We ran PBE0 on Al₄BAs₃Sb₂ (space group R3m, no. 160) (at a pressure of 0.5 GPa) and found that its computed min. direct gap is 0.505 eV.
We ran LDA on Bi₃O₄I (space group P4/mmm, no. 123) and found that its computed min. direct gap is 1.623 eV.
When Pb₄SSe₂Te (space group P2/m, no. 10) (+0.8% (001) biaxial strain) is calculated with HISS+SOC (remark: doubtful: the gap is so narrow that the bands may be crossed or inverted), the computed min. direct gap is 0.126 eV.
We ran r2SCAN on SnSiO₄ (space group Cmmm, no. 65) and found that its computed min. direct gap is 2.986 eV.
We ran HSE06 on LaO₂ (space group C2/m, no. 12) and found that its computed min. direct gap is 5.492 eV.
When WSeCl₄ (space group P1̄, no. 2) (lattice parameters set to WSCl₄ values) is calculated with rVV10, the computed min. direct gap is 1.210 eV.
When Al₄PAs₂Sb (space group R3m, no. 160) is calculated with AM05, the computed min. direct gap is 0.647 eV.
We ran HISS on K₂Na₂TiTe₄ (space group C222, no. 21) (+1% (100) biaxial strain) and found that its computed min. direct gap is 2.583 eV, its strain energy is 0.353 meV/atom and its mean in-plane stress σ∥ (positive = tensile) is 0.134 GPa.
When BiAlO₃ (space group P4mm, no. 99) is calculated with HSE06, the computed min. direct gap is 3.612 eV.
When Ga₂AlB₃N₂P₄ (space group Cm, no. 8) is calculated with WC (remark: doubtful: the gap is so narrow that the bands may be crossed or inverted), the computed min. direct gap is 0.118 eV.
We ran evGW0@r2SCAN on SbBr₃ (space group P1̄, no. 2) (at a pressure of 1 GPa) and found that its computed min. direct gap is 3.198 eV.
We ran HSE06 on CaSc2ZrO6 (space group R3) (at 7.5 GPa) and found that its computed min. direct gap is 6.259 eV.